Calculated properties

Formula	Case	Functional	Remark	Result
amorphous oxide with a metal composition of In:Ga:Zn = 2:1:2	O atom (bonded to 1 In and 2 Zn; 2.89 Å from the defect) at an O vacancy holding one H (charge +1; as H on metal; the missing O was bonded to 2 In and 1 Zn; nearest metals In at 2.1 Å, Zn at 2.5 Å, Zn at 2.6 Å, In at 2.7 Å and Zn at 3.2 Å)	HSE06 on r2SCAN geometries	such values missed their lab check; a learned potential made the glass	quadrupole coupling C_Q of ¹⁷O 5.50 MHz
amorphous Ga-Zn oxide (Ga:Zn = 1:2)	O atom (bonded to 1 Ga and 3 Zn; 3.75 Å from the defect) at interstitial H (charge -1; as a hydroxyl; nearest metals Zn at 2.5 Å, Zn at 2.6 Å, Ga at 2.7 Å, Zn at 2.7 Å and Ga at 2.7 Å)	DFT-r2SCAN	such values missed their lab check; a learned potential made the glass; metals trap two of the electrons, and in HSE06 such forms are almost never as stable as charge +1; includes a lasting rearrangement of the glass	quadrupole coupling C_Q of ¹⁷O 1.10 MHz; field-gradient asymmetry η 0.51
In2O3 (amorphous)	O atom (bonded to 4 In; 2.87 Å from the defect) at interstitial H (charge +1; as a hydroxyl; nearest metals In at 2.5 Å, In at 2.6 Å, In at 2.7 Å, In at 2.8 Å and In at 2.9 Å)	DFT-r2SCAN	such values missed their lab check; a learned potential made the glass	quadrupole coupling C_Q of ¹⁷O -2.93 MHz; field-gradient asymmetry η 0.80
amorphous indium zinc oxide with an atomic In:Zn ratio of 1:1	O atom (bonded to 2 In and 2 Zn; 3.25 Å from the defect) at an O vacancy (charge +2; the missing O was bonded to 1 In and 2 Zn; nearest metals Zn at 2.0 Å, In at 2.1 Å, Zn at 2.4 Å, Zn at 3.4 Å and Zn at 3.4 Å)	LAK on r2SCAN geometries	such values missed their lab check; a learned potential made the glass; includes a lasting rearrangement of the glass	quadrupole coupling C_Q of ¹⁷O 0.87 MHz
amorphous indium zinc oxide with an atomic In:Zn ratio of 1:5	O atom (bonded to 4 Zn; 2.82 Å from the defect) at an O vacancy holding two H (charge 0; as two H on metals; the missing O was bonded to 2 In and 2 Zn; nearest metals Zn at 2.1 Å, Zn at 2.1 Å, In at 2.2 Å, In at 2.8 Å and Zn at 3.2 Å)	HSE06 on r2SCAN geometries	such values missed their lab check; a learned potential made the glass	quadrupole coupling C_Q of ¹⁷O -2.27 MHz
amorphous gallium zinc oxide with an atomic Ga:Zn ratio of 5:1	O atom (bonded to 4 Ga; to 3 Ga without the defect; 3.07 Å from the defect) at an O vacancy (charge 0; the missing O was bonded to 3 Ga and 1 Zn; nearest metals Ga at 1.6 Å, Ga at 1.8 Å, Ga at 2.1 Å, Zn at 2.7 Å and Ga at 3.5 Å)	LAK on r2SCAN geometries	such values missed their lab check; a learned potential made the glass; the sign means little, as η is near 1	quadrupole coupling C_Q of ¹⁷O 2.16 MHz
amorphous gallium zinc oxide with an atomic Ga:Zn ratio of 2:1	O atom (bonded to 4 Ga; 2.92 Å from the defect) at an O vacancy holding two H (charge +2; as one H on metal and a hydroxyl; the missing O was bonded to 2 Ga and 1 Zn; nearest metals Ga at 1.8 Å, Ga at 1.9 Å, Zn at 3.2 Å, Ga at 3.4 Å and Ga at 3.5 Å)	DFT-r2SCAN	such values missed their lab check; a learned potential made the glass	quadrupole coupling C_Q of ¹⁷O -1.59 MHz; field-gradient asymmetry η 0.42
amorphous In-Ga-Zn oxide (In:Ga:Zn = 1:3:2)	O atom (neighbours Ga at 1.87 Å (which has 4 O), Zn at 1.88 Å (3 O), In at 2.07 Å (5 O); 3.83 Å from the defect) at an O vacancy (charge 0; the missing O was bonded to 2 In, 1 Ga and 1 Zn; nearest metals In at 1.8 Å, Zn at 1.9 Å, In at 2.3 Å, Zn at 3.2 Å and Ga at 3.2 Å)	DFT-r2SCAN	such values missed their lab check; a learned potential made the glass; includes a lasting rearrangement of the glass	quadrupole coupling C_Q of ¹⁷O 4.68 MHz; field-gradient asymmetry η 0.09